Calculated properties

| Compound | System | Functional | Remark | Result |
|---|---|---|---|---|
| reaction SnCl$_2$(g) + SiH$_4$(g) → Sn(SiH$_3$)Cl(g) + HCl(g) | - | ωB97X-D3(BJ) | - | activation entropy at 298 K and 1 bar (from separated reactants, singlet path) -126.7 J/(mol K); zero-point contribution to the activation enthalpy (from separated reactants, singlet path) -4.6 kJ/mol |
| Si–N bond rupture in the Si(OSiH$_3$)(NH$_2$)$_2$-NHSiH$_3$ cluster model of silicon oxynitride on acid hydrolysis by H$_3$O⁺ in aqueous medium | 3 further explicit waters, etchant at 1 mol/L, associative path | PBE0-D3(BJ)/SMD//B3LYP-D4 | this method missed its lab check; in ωB97M-V/SMD it lies below a neighboring minimum, so is no barrier from that side | Gibbs energy of the second transition state relative to the separated reactants (H transfer, 25 °C) -8.1 kJ/mol; Gibbs energy of the third transition state relative to the separated reactants (2 H transfers, 25 °C) -11.8 kJ/mol |
| 5-layer stack of InSe in AbbA BccB CaaC AbbA BccB stacking | sites lettered from the bottom, anions in capitals | r2SCAN+rVV10 | not checked against measurements | interlayer binding energy (per interface) 14.89 meV/Å²; electrostatic potential step (vacuum above minus below) -1.9 mV; out-of-plane 2D polarization (positive upward) -0.017 pC/m |
| RuO$_4$ on clean Si(100)-p(2×2) with buckled dimers | coverage 0.85 per nm², reacted: 4 of its O on 1 Si, inserted into a surface bond, and in the surface 1 Si-Si bond opened | r2SCAN+rVV10 | - | shortest bond from adsorbate O to surface Si 1.60 Å |
| densified glassy SiO$_2$ | reaction Si-O + HF → Si-F + H-O of one molecule with one Si-O bond, at one 1.65 Å bond picked for a low transition state, with the attacked Si bonded to 4 O, and the leaving O to 2 Si at an angle of 123° to the bond | r2SCAN on r2SCAN+rVV10 geometries | not checked against measurements; the glass is a bond-switching model | energy of the molecule beside the bond before it reacts (relative to the free gas and the empty glass) -0.16 eV |
| IrCp(CO)2 adsorbed on Ir(211) | - | rev-vdW-DF2 | a pose with a barely broken bond is lower; some starts fell apart, so it may be short-lived | zero-point energy change on adsorption -0.06 eV; net Bader charge on the adsorbate -0.27 e; work function change on adsorption (one adsorbate per 1.82 nm²) -0.17 eV; highest harmonic wavenumber of the adsorbate 3091 cm-1 |
| near-interface V_O in a HfO$_2$/SiO$_2$/Si(001) heterostructure | 1.1 Å into the amorphous HfO2 from interface 2, the first interface of SiO2 with HfO2, total charge 0, reaction: the O vacancy + H2 → 2 H on its cations | RPBE | one path at one site in one model; the H2 is bound to the site; a doubtful saddle; no saddle lies above both ends; not checked against measurements | energy of the transition state relative to the neutral site alone and H2 in the gas 0.98 eV |
| OH-covered monoclinic HfO$_2$($\bar{1}$11) (2.3 terminal OH nm⁻², 2.3 bridging OH nm⁻²) | band of the antisymmetric N-C stretch of CH3 bonded to N (mixed with the rock of CH3 bonded to N; skeletal bend at Si bonded to two C, N and O; one mode per cell) at the reacting site after the step O-H* + SiMe2(NMe2)2 → O-SiMe2(NMe2)* + HNMe2, 1.3 nm² cell | DFT-PBEsol | not checked against measurements; the product may have lower forms | infrared intensity (per cell, field normal to the surface) 0.0 km/mol |